Computed values

We ran DFT-r2SCAN on scheelite-type VLuO<sub>4</sub> (space group I4<sub>1</sub>/a) (temperature: 600 K) and found that its κ<sub>L</sub> along a is 3.6 W/(m K), its κ<sub>lat</sub> (b axis) is 3.6 W/(m K) and its κ<sub>lat</sub> (c axis) is 3.0 W/(m K).
When CaGeO3 perovskite (space group Pnma) is calculated with DFT-r2SCAN, the Froehlich coupling parameter of the electron polaron is 1.80, the E<sub>b</sub> (electron polaron) is 144 meV, the effective mass of the electron polaron is 0.71 m₀, the dimensionless Fröhlich hole–phonon coupling constant is 3.73, the binding energy of the hole polaron is 308 meV and the polaron-renormalized hole effective mass is 5.1 m₀.
When monoclinic FeSrTeO<sub>6</sub> (space group C2) (temperature: 600 K) is calculated with r2SCAN+U, the frequency ω at which the normalized cumulative κ<sub>L</sub> of 100 nm grains reaches 50% is 76 cm⁻¹ and the frequency ω at which the normalized cumulative κ<sub>L</sub> of 100 nm grains reaches 90% is 301 cm⁻¹.
We ran r2SCAN+rVV10 and r2SCAN on hexagonal MoSe<sub>2</sub> (space group P-6m2) and found that its Froehlich coupling parameter of the electron polaron is 0.027, its E<sub>b</sub> (electron polaron) is 1.0 meV, its effective mass of the electron polaron is 0.63 m₀, its dimensionless Fröhlich hole–phonon coupling constant is 0.036, its binding energy of the hole polaron is 1.3 meV and its polaron-renormalized hole effective mass is 1.1 m₀.
When monoclinic NiCaF<sub>4</sub> (space group C2/c) is calculated with r2SCAN+U, the energy above hull (E<sub>hull</sub>) is 73 meV atom⁻¹ and the mass density is 3.96 g/cm^3.
When monoclinic AlScO<sub>3</sub> (space group P2<sub>1</sub>/m) (temperature: 300 K) is calculated with DFT-r2SCAN, the κ<sub>L</sub> along a is 25 W/(m K), the κ<sub>lat</sub> (b axis) is 37 W/(m K) and the κ<sub>lat</sub> (c axis) is 26 W/(m K).
When La2ZnTi2O8 (space group P-4m2) is calculated with DFT-r2SCAN, the electronic contribution to the dielectric constant is 4.80, the ionic contribution to the dielectric constant is 19.2, the optical refractive index is 2.19, the birefringence is 0.038, the below-bandgap Fresnel reflectance is 0.139 and the α<sub>el</sub> is 23.1 Å³ per formula unit.
When monoclinic Ga<sub>2</sub>MgBa<sub>2</sub>P<sub>4</sub> (space group C2/m) is calculated with HSE06+SOC, the electrical conductivity per relaxation time σ/τ of the undoped material in its most conductive direction at 600 K is 0.0034 ×10¹⁸ per Ω m s, the electrical conductivity per relaxation time σ/τ of the undoped material in its most conductive direction at 900 K is 0.12 ×10¹⁸ per Ω m s, the electrical conductivity divided by relaxation time (undoped, second-best conducting axis, 600 K) is 0.0032 ×10¹⁸ per Ω m s, the electrical conductivity divided by relaxation time (undoped, second-best conducting axis, 900 K) is 0.10 ×10¹⁸ per Ω m s, the lowest principal conductivity over scattering time at 600 K without doping is 0.00073 ×10¹⁸ per Ω m s and the lowest principal conductivity over scattering time at 900 K without doping is 0.021 ×10¹⁸ per Ω m s.